Mn5Co6Si (Immm) was studied in DFT-r2SCAN, where its ΔH_f equals -0.24 eV per atom.